Computed values

Mg_n cluster (n = 6) on silylated α-cristobalite SiO₂(101) (OSiMe3 coverage 2.4 nm⁻², OH coverage 2.4 nm⁻²), most stable structure located, not reacted with the substrate by HSE06+D3(BJ)//r2SCAN+rVV10 (remark: the same calculation in r2SCAN+rVV10 missed its lab check; may include a change of the surface itself; an atom lies within the surface; rests on an intact structure that is metastable against reacting with the surface) => binding energy per atom against free atoms (positive if bound) 0.58 eV
fluorinated (001)-oriented m-HfO₂ slab with 7.6 bridge-bonded F atoms per nm², F atom (bonded to Hf of the surface) of reacted ClF3 (split into ClF2 (on O) and F (on Hf)), adsorbate coverage of 0.95 per nm² by PBEsol ΔSCF on r2SCAN+rVV10 geometries (remark: not checked against measurements; one of several forms of this termination; the surface is metastable, as it has a lower form; other products may be lower) => core-level F 1s binding-energy shift (relative to F bonded to Cl in gaseous ClF3, a mean over 3 such atoms) -3.24 eV